According to CCSD(T)//PBE0-D3(BJ), the gas-phase reaction MoCl5(NH2) → MoCl5 + NH2 (remark: not checked against measurements) has a bond dissociation enthalpy at 298 K of 156.1 kJ/mol.

According to PBE0-D3(BJ), the gas-phase reaction SnMe3(iPr) → SnMe3 + iPr has a bond dissociation enthalpy at 298 K of 245.9 kJ/mol and a reaction entropy at 298 K and 1 bar of 186 J/(mol K).

At the ωB97M-V//PBE0-D3(BJ) level, the gas-phase reaction HfCpBr3 → HfCpBr2 + Br (remark: not checked against measurements) shows a bond dissociation enthalpy at 298 K of 408.8 kJ/mol, a Gibbs energy of reaction at 298 K and 1 bar of 368 kJ/mol, a Gibbs energy of reaction at 500 K and 1 bar of 340 kJ/mol and a Gibbs energy of reaction at 700 K and 1 bar of 312 kJ/mol.

According to CCSD(T)//PBE0-D3(BJ), the gas-phase reaction Ta(NMe2)3 → Ta(NMe2)2 + NMe2 (remark: not checked against measurements) has a bond dissociation enthalpy at 298 K of 367.8 kJ/mol.

According to ωB97M-V//PBE0-D3(BJ) in PySCF, the gas-phase reaction GaH(NMe2)2 → GaH(NMe2) + NMe2 (remark: not checked against measurements) has a bond dissociation enthalpy at 298 K of 315.6 kJ/mol.

At the PBE0-D3(BJ) level, the gas-phase reaction PMeCl2 → PCl2 + Me shows a bond dissociation enthalpy at 298 K of 286.6 kJ/mol and a reaction entropy at 298 K and 1 bar of 160 J/(mol K).

According to PBE0-D3(BJ), the gas-phase reaction TaCl2(NH2)3 → TaCl2(NH2)2 + NH2 (remark: not checked against measurements) has a bond dissociation enthalpy at 298 K of 343.3 kJ/mol and a reaction entropy at 298 K and 1 bar of 179 J/(mol K).

According to r2SCAN-D4//PBE0-D3(BJ), the gas-phase reaction MoO(OH)4 → MoO(OH)3 + OH (remark: not checked against measurements) has a bond dissociation enthalpy at 298 K of 321.6 kJ/mol.

At the r2SCAN-D4//PBE0-D3(BJ) level, the gas-phase reaction Nb(OiPr)5 → Nb(OiPr)4 + OiPr (remark: not checked against measurements) shows a bond dissociation enthalpy at 298 K of 379.5 kJ/mol.

At the ωB97M-V//PBE0-D3(BJ) level, the gas-phase reaction GeH3Me → GeH3 + Me shows a bond dissociation enthalpy at 298 K of 325.5 kJ/mol, a Gibbs energy of reaction at 298 K and 1 bar of 279 kJ/mol, a Gibbs energy of reaction at 500 K and 1 bar of 247 kJ/mol and a Gibbs energy of reaction at 700 K and 1 bar of 216 kJ/mol.

According to ωB97M(2)//PBE0-D3(BJ), the gas-phase reaction VCl3(NH2) → VCl3 + NH2 (remark: not checked against measurements) has a bond dissociation enthalpy at 298 K of 305.5 kJ/mol.

At the PBE0-D3(BJ) level, the gas-phase reaction Al(NMe2)2(OiPr) → Al(NMe2)(OiPr) + NMe2 (remark: not checked against measurements) shows a bond dissociation enthalpy at 298 K of 358.9 kJ/mol and a reaction entropy at 298 K and 1 bar of 197 J/(mol K).

According to CCSD(T)//PBE0-D3(BJ), the gas-phase reaction IrCl → Ir + Cl (remark: not checked against measurements; spin-orbit coupling is treated only roughly) has a bond dissociation enthalpy at 298 K of 314.7 kJ/mol.

According to CCSD(T)//PBE0-D3(BJ), the gas-phase reaction SnCl3(NH2) → SnCl2(NH2) + Cl has a bond dissociation enthalpy at 298 K of 350.1 kJ/mol.

According to CCSD(T)//PBE0-D3(BJ), the gas-phase reaction B(NH2)(NMe2)2 → B(NH2)(NMe2) + NMe2 (remark: not checked against measurements) has a bond dissociation enthalpy at 298 K of 458.8 kJ/mol.

At the r2SCAN-D4//PBE0-D3(BJ) level, the gas-phase reaction HfCp(NMe2)3 → HfCp(NMe2)2 + NMe2 (remark: not checked against measurements) shows a bond dissociation enthalpy at 298 K of 348.9 kJ/mol.